* calcium yttrium telluride (CaY₂Te₄) (P2/m, monoclinic), electron carriers: r2SCAN + SOC (remark: The undoped crystal's own electrons and holes change the coefficient by 10 μV/K or more up to 10¹⁹ per cm³ at 900 K, and the second set's often at heavier doping and lower temperature too. Those values hang on the gap, and on giving electrons and holes the same relaxation time. r2SCAN usually makes a gap too narrow. HSE06 gives these bands a gap of 0.90 eV) max. power factor/τ (Seebeck magnitude ≥ 100 μV/K, T = 300 K) 6.5 ×10¹⁰ W/(m K² s)
* barium calcium tantalate (P-3m1, trigonal), electron carriers: r2SCAN + SOC max. power factor/τ (Seebeck magnitude ≥ 100 μV/K, T = 300 K) 14 ×10¹⁰ W/(m K² s)
* orthorhombic germanium monosulfide, electron carriers: HSE06 + SOC maximum PF/τ at 300 K 26 ×10¹⁰ W/(m K² s), maximum PF/τ at 600 K 60 ×10¹⁰ W/(m K² s), maximum PF/τ at 900 K 94 ×10¹⁰ W/(m K² s)
* La2 O9 Si1 Ti2 (C2/m, monoclinic), p-type transport: r2SCAN + SOC maximum PF/τ at 300 K 8.0 ×10¹⁰ W/(m K² s), maximum PF/τ at 600 K 12 ×10¹⁰ W/(m K² s), maximum PF/τ at 900 K 13 ×10¹⁰ W/(m K² s)